DFT results

When IrPt3 (R-3m) is calculated with r2SCAN meta-GGA, the cell volume per atom is 15.0 Å³/atom.
We ran r²SCAN+rVV10 on AtBa8P5 (I-4) and found that its cell volume per atom is 34.6 Å³/atom.
We ran r²SCAN+rVV10 on C19H16FeOS (P1) and found that its cell volume per atom is 9.4 Å³/atom.
When CaCu2Ga2 (I4/mmm) is calculated with r2SCAN meta-GGA, the cell volume per atom is 17.6 Å³/atom.
We ran r2SCAN meta-GGA on Sc12Co6Ag (Im-3) and found that its cell volume per atom is 18.9 Å³/atom.
We ran r2SCAN meta-GGA on AgRhZr4 (P4/mmm) and found that its cell volume per atom is 20.4 Å³/atom.
When ordered IrSn0.5Ge0.5 (P2_1/c) is calculated with r2SCAN meta-GGA, the cell volume per atom is 17.2 Å³/atom.
When ordered Ta0.75Nb0.25VO5 (Pm) is calculated with r2SCAN meta-GGA, the cell volume per atom is 16.4 Å³/atom.
When PtICl3 (C2/m) is calculated with r²SCAN+rVV10, the cell volume per atom is 25.0 Å³/atom.
When As2NiSrTi (I-4m2) is calculated with r2SCAN meta-GGA, the cell volume per atom is 20.3 Å³/atom.
We ran r²SCAN+rVV10 on P2PrS7Tl (P2_1/c) and found that its cell volume per atom is 24.4 Å³/atom.
We ran r2SCAN meta-GGA on CuNaS4U (P2_1/m) and found that its cell volume per atom is 20.8 Å³/atom.
When Br6CuKTl (P1) is calculated with r²SCAN+rVV10, the cell volume per atom is 32.0 Å³/atom.
We ran r2SCAN meta-GGA on InRhTi2 (P4/mmm) and found that its cell volume per atom is 17.0 Å³/atom.
We ran r2SCAN meta-GGA on Li3GaP2 (Ibam) and found that its cell volume per atom is 16.5 Å³/atom.
When Nb2NiS5 (C2/m) is calculated with r2SCAN meta-GGA, the cell volume per atom is 18.3 Å³/atom.